Q: What does r2SCAN give for La(Ta) in orthorhombic NiS₅Ta₂ in Cmcm (with 25% lanthanum) (remark: doubtful: the moment doesn't fit the electron count, so bands are partly filled on this k-mesh)?
A: The theoretical electronic gap between occupied and empty levels is 0.000 eV.

In the lab, bulk CoTa2 (C16, I4/mcm) shows a band gap of 0 eV (a metal, no gap).
Task: estimate the revPBE result for the (1 0 1) facet of tetragonal CoTa₂ in I4/mcm (9.7 Å slab).
Answer: theoretical VBM–CBM gap 0.0 eV

Q: What does PBE give for monoclinic ordered W₀.₆Mo₀.₄ in C2/m?
A: The unit-cell edge length a is 13.09 angstrom, the cell parameter along the b axis is 4.486 angstrom, the c-axis lattice parameter is 2.747 angstrom, the mass per unit volume is 15.45 g/cm^3, the mean NN distance is 2.746 angstrom and the cell angle beta (conventional cell) is 97.97 degrees.

Task: estimate the PBEsol+D3(BJ) result for an atomically thin sheet of rhombohedral CdCl₂ in R3̄m (N = 3 layers).
Answer: IP 7.7 eV